DFT results

| crystal | space group | functional | result |
|---|---|---|---|
| CsCu2H3 | Cmcm | r²SCAN + spin-orbit coupling | magnitude of the valence-band spin splitting 0.00 meV; linear spin-splitting coefficient for holes 0.00 eV Å; SOC-induced conduction-band spin splitting 0.00 meV; conduction-band spin-splitting coefficient α 0.00 eV Å |
| C1 N4 O2 Rb1 | #15 | r²SCAN + spin-orbit coupling | magnitude of the valence-band spin splitting 0.00 meV; linear spin-splitting coefficient for holes 0.00 eV Å; SOC-induced conduction-band spin splitting 0.00 meV; conduction-band spin-splitting coefficient α 0.00 eV Å |
| InTaF6 | P1 | r²SCAN + spin-orbit coupling | magnitude of the valence-band spin splitting 0.00 meV; split-off gap in the conduction band 0.44 eV; SOC-induced conduction-band spin splitting 2 meV |
| RbTl2PaSe4 | P2/m | r²SCAN + spin-orbit coupling | magnitude of the valence-band spin splitting 0.00 meV; linear spin-splitting coefficient for holes 0.00 eV Å; SOC-induced conduction-band spin splitting 0.00 meV; conduction-band spin-splitting coefficient α 0.00 eV Å |
| ordered TlBr0.5Cl0.5 | #123 | r²SCAN + spin-orbit coupling | magnitude of the valence-band spin splitting 0.00 meV; linear spin-splitting coefficient for holes 0.00 eV Å; SOC-induced conduction-band spin splitting 0.00 meV; conduction-band spin-splitting coefficient α 0.00 eV Å |
| ScSnF7 | P21 | r²SCAN + spin-orbit coupling | magnitude of the valence-band spin splitting 1 meV; SOC-induced conduction-band spin splitting 0.00 meV |
| F5 Hg1 Mg1 Na1 | #15 | r²SCAN + spin-orbit coupling | magnitude of the valence-band spin splitting 0.00 meV; linear spin-splitting coefficient for holes 0.00 eV Å; SOC-induced conduction-band spin splitting 0.00 meV; conduction-band spin-splitting coefficient α 0.00 eV Å |
| H5 N1 O6 P1 V1 | #29 | r²SCAN + spin-orbit coupling | magnitude of the valence-band spin splitting 0.00 meV; SOC-induced conduction-band spin splitting 0.00 meV |
| BaCaTe2 | Pmmn | r²SCAN + spin-orbit coupling | magnitude of the valence-band spin splitting 0.00 meV; linear spin-splitting coefficient for holes 0.00 eV Å; SOC-induced conduction-band spin splitting 0.00 meV; conduction-band spin-splitting coefficient α 0.00 eV Å |
| ordered SrTe0.8Se0.2 | #139 | r²SCAN + spin-orbit coupling | magnitude of the valence-band spin splitting 0.00 meV; linear spin-splitting coefficient for holes 0.00 eV Å; SOC-induced conduction-band spin splitting 0.00 meV; conduction-band spin-splitting coefficient α 0.00 eV Å |
| ordered Cs0.25Rb0.5Li0.25Br | #63 | r²SCAN + spin-orbit coupling | magnitude of the valence-band spin splitting 0.00 meV; linear spin-splitting coefficient for holes 0.00 eV Å; SOC-induced conduction-band spin splitting 0.00 meV; conduction-band spin-splitting coefficient α 0.00 eV Å |
| FrK2H3 | P-3m1 | r²SCAN + spin-orbit coupling | magnitude of the valence-band spin splitting 0.00 meV; linear spin-splitting coefficient for holes 0.00 eV Å; SOC-induced conduction-band spin splitting 0.00 meV; conduction-band spin-splitting coefficient α 0.00 eV Å |
| Ag4 F7 In1 | #2 | r²SCAN + spin-orbit coupling | magnitude of the valence-band spin splitting 0.00 meV; linear spin-splitting coefficient for holes 0.00 eV Å; SOC-induced conduction-band spin splitting 0.00 meV; conduction-band spin-splitting coefficient α 0.00 eV Å |
| Bi2 O4 Zn1 | #135 | r²SCAN + spin-orbit coupling | magnitude of the valence-band spin splitting 0.00 meV; linear spin-splitting coefficient for holes 0.00 eV Å; SOC-induced conduction-band spin splitting 0.00 meV; conduction-band spin-splitting coefficient α 0.00 eV Å |
| K2TeI2Cl4 | I4/m | r²SCAN + spin-orbit coupling | magnitude of the valence-band spin splitting 0.00 meV; linear spin-splitting coefficient for holes 0.00 eV Å; SOC-induced conduction-band spin splitting 0.00 meV; conduction-band spin-splitting coefficient α 0.00 eV Å |
| CuTcO4 | Cmcm | r²SCAN + spin-orbit coupling | magnitude of the valence-band spin splitting 0.00 meV; linear spin-splitting coefficient for holes 0.00 eV Å; SOC-induced conduction-band spin splitting 0.00 meV; conduction-band spin-splitting coefficient α 0.00 eV Å |